HSE06 with spin-orbit coupling gives wurtzite-stannite CdCu$_{2}$S$_{4}$Si a calculated band gap of 2.37 eV. In experiments on CdCu2S4Si (Pmn21), the band gap is 2.45 eV (orthorhombic).